Simulation summary

r2SCAN meta-GGA gives amorphous Fe73B22Mo5 (remark: a learned potential made the glass; the density missed its lab check) a Young's modulus of 166.163 GPa, a mean coordination by solid-angle shells of 12.200 and a mean bond length by solid-angle shells of 2.482 Å.

r2SCAN meta-GGA predicts that Au2Pd8Ni (space group P-1) has a quadrupole coupling size (Au) of 32.8 MHz and a highest NQR line (Au) of 18.7 MHz.

r2SCAN+rVV10 predicts that OsKONBr5 (space group P-1) has a quadrupole coupling size (Os) of 648 MHz and a highest NQR line (Os) of 324 MHz.

r2SCAN meta-GGA predicts that AuPtPdNi (space group P4mm) has a field gradient Vzz (Pt) of 1.77 ×10²¹ V/m², a field gradient's asymmetry (Pt) of 0.00, a field gradient Vzz (Au) of 1.14 ×10²¹ V/m² and a field gradient's asymmetry (Au) of 0.00.